Computed values

GaN:Te (P6_3mc, N_Te = 6.1×10²⁰ cm⁻³, substitutional on 1.39% of the N sublattice), periodic dopants in the neutral charge state, lattice vectors of the r2SCAN-relaxed undoped host, spin-orbit effects omitted
functional: r²SCAN
remark: not checked against measurements
impurity potential seen by electrons 0.65 eV from E<sub>C</sub> at a crystal momentum transfer of 0.40 Å⁻¹ (rms matrix element × V<sub>cell</sub>): 100 eV Å³

wurtzite GaN with Zn on 25% of the cation sites and Nb on 12.5% of the cation sites, stress-free, one quasi-random Ga30Zn12Nb6N48 cell, single domain
functional: r²SCAN+rVV10
clamped-ion piezoelectric constant e33: -0.99 C m⁻²
internal-relaxation part of the piezoelectric stress coefficient e33: 2.07 C m⁻²
clamped-ion C33: 415 GPa

calcium–germanium neutral-atom pair in isolation, lowest state found, impact parameter b = 0, vs. E<sub>cm</sub>
functional: scalar-relativistic MP2
remark: not checked against measurements
minimum internuclear distance at a collision energy of 1000 eV: 0.526 Å
minimum internuclear distance at a collision energy of 3000 eV: 0.3576 Å

tetragonal SrCu<sub>2</sub>Si<sub>2</sub> [I4/mmm]
functional: r²SCAN
remark: not checked against measurements
Sr s-orbital share of the PDOS at E<sub>F</sub>: 2 %
percentage Sr p character of the projected density of states at the Fermi level: 1 %
Sr d contribution to the projected density of states at the Fermi level: 8 %
Cu s-orbital share of the PDOS at E<sub>F</sub>: 2 %
percentage Cu p character of the projected density of states at the Fermi level: 6 %
Cu d contribution to the projected density of states at the Fermi level: 17 %